compound & space group & theory & elastic constant C44 [GPa] & Poisson's ratio (Hill average) & Vickers hardness (empirical estimate) [GPa] & longitudinal speed of sound in a polycrystal [km/s] & transverse speed of sound in a polycrystal [km/s] & elastic Debye temperature [K] \\
\hline
Ga₇P₄As₃ & R3 & PET-MAD-S 1.6 (machine-learned potential) & 40.32 & 0.237 & 6.789 & 5.292 & 3.106 & 369.8 \\